DFT results

HSE06-D3(BJ)//r2SCAN+rVV10 with a ωB97M-V cluster correction predicts that the etch step (*Ge)(*GeH)2Ge• + CH3Cl(g) → (*Ge)(*GeH)2GeCl + CH3(g) (the dangling bond taking Cl from CH3Cl) on Ge(110):H (1 H per top Ge) (1.36 nm² surface cell) (remark: not checked against measurements) has a pre-reaction adsorption energy (negative = favorable) of -0.23 eV, a reaction energy from separated reactants to separated products of -0.05 eV, an E(adsorbed products) − E(separated reactants) of -0.19 eV and a desorption energy E_des of the volatile product of 0.14 eV.
r2SCAN+rVV10 gives the reaction O-Ge(OEt)3* + Se(SiMe3)2 → O-Ge(OEt)2(Se(SiMe3))* + SiMe3(OEt) (ligand swap with a co-reactant; following O-H* + Ge(OEt)4 → O-Ge(OEt)3* + EtOH; the grafted Ge is bonded to one O of the surface) on α-cristobalite SiO2(101) at a hydroxyl coverage of 4.9 nm⁻² (one OH per silanol Si) (1.63 nm² supercell) (remark: not checked against measurements) an adsorption energy prior to reaction (negative values indicate binding) of -0.69 eV, a reaction energy from separated reactants to separated products of -0.66 eV, a reaction energy at the best site found, after byproduct desorption and relative to the separated reactants of -0.85 eV, a ΔE_rxn from separated reactants to products still adsorbed on the surface of -1.06 eV and a desorption energy of the gaseous byproduct of 0.40 eV.
r2SCAN+rVV10 gives the reaction O-H* + Si2Cl6 → O-Si(SiCl3)Cl2* + HCl (first ligand exchange; SiCl3 = trichlorosilyl) on Si(100)-(2×1), with one OH and one H on each dimer, and every OH on the same side of the row (1.18 nm² cell) (remark: not checked against measurements) an adsorption energy prior to reaction (negative values indicate binding) of -0.65 eV, a reaction energy from separated reactants to separated products of -0.64 eV, a ΔE_rxn from separated reactants to products still adsorbed on the surface of -0.79 eV and a desorption energy of the gaseous byproduct of 0.15 eV.